[r²SCAN+rVV10] CHfO4 (space group I4_1/amd): volume per atom = 9 Å3/atom
[DFT (r2SCAN)] AlNiZn2 (space group Cmcm): volume per atom = 13 Å3/atom
[r²SCAN+rVV10] Ge3MoP5 (space group P-3m1): volume per atom = 20 Å3/atom
[DFT (r2SCAN)] Ta2Ir5Si (space group P-4m2): volume per atom = 15 Å3/atom